DFT results

r2SCAN molecular dynamics predicts that one impact of a neutral 25 eV Cl atom on single-layer MoS2 nanosheet (normal incidence, impact parameters 1.44 Å and 1.89 Å to two topmost S atoms, T = 0 K) (remark: one trajectory, not a mean) has a largest depth attained by Cl along the inward normal from the uppermost host atom (negative above it) of 1.39 Å, a nearest approach of the impinging particle to any molybdenum atom of 1.93 Å and a nearest approach of the impinging particle to any sulfur atom of 1.60 Å.